First-principles data

Q: What does r2SCAN with HSE06 band edges give for antisite lanthanum on the copper sublattice in LaCuTeS in P2$_{1}$/c, No. 14 (in the growth regime where the defect forms most readily) (remark: further charges may be stable)?
A: The midgap formation energy is 3.17 eV.